HfTiN (Cmmm), (100) surface, 13.9 Å film
functional: revPBE
electron work function: 2.79 eV

(110)-oriented L21 FeCo2Si surface, t_film = 5.9 Å
functional: DFT-PBE
electron work function: 4.81 eV

WSTe, Sb substituting for Te (SbTe) in a sheet, 25% Sb substitution
functional: DFT-PBE
remark: doubtful
electron work function: 5.46 eV

(100)-oriented AlWMo surface (I4mm, No. 107), t_film = 4.8 Å
functional: DFT-PBEsol
electron work function: 4.05 eV

(110)-oriented Heusler TiCo2Sn surface, t_film = 8.5 Å
functional: DFT-r2SCAN
remark: doubtful
electron work function: 4.41 eV

(010)-oriented MnP-type NiGe surface, t_film = 6.9 Å
functional: DFT-PBEsol
electron work function: 4.67 eV

HfTaSe4, Bi substituting for Se (BiSe) (next to 2 Hf and 1 Ta) in a sheet, 4.17% Bi substitution
functional: DFT-PBE
remark: doubtful
electron work function: 4.89 eV

(001)-oriented WNbSi4 surface (I4_1/amd, No. 141), t_film = 16.0 Å
functional: DFT-PBE
electron work function: 4.26 eV

Ag3Al4 (R3m), (11-20) surface, 4.4 Å film
functional: DFT-PBE
electron work function: 4.22 eV

(11-20)-oriented MoRu surface (P-6m2, No. 187), t_film = 8.2 Å
functional: DFT-PBEsol
electron work function: 4.25 eV

HfTe2 (P-3m1, No. 164), free-standing 2D crystal, 3-layer-thick film
functional: PBE+D3(BJ)
electron work function: 4.75 eV

(010)-oriented TaVH surface (Cm, No. 8), t_film = 6.4 Å
functional: DFT-PBEsol
electron work function: 3.80 eV